Simulation summary

At the DFT (PBE) level, an Al-for-Cd substitution (AlCd) in a sheet of CdI₂ (biaxial strain ε∥ = +2.25%, Al doping level 14.3%) shows an ionization energy of 4.40 eV.

According to DFT-LDA, a (100)-oriented TiBrCl surface [P4/nmm, No. 129] (thickness t = 11.0 Å) has an ionization energy of 4.13 eV.

At the optB86b-vdW level, a two-dimensional structure of BiSbTe₃ [R3m, No. 160] (3-layer) (remark: doubtful) shows an ionization energy of 4.85 eV.

According to PBE+D3(BJ), the (110) surface of Na2BrCl [P4/mmm] (8.7 Å film) has an ionization energy of 6.53 eV.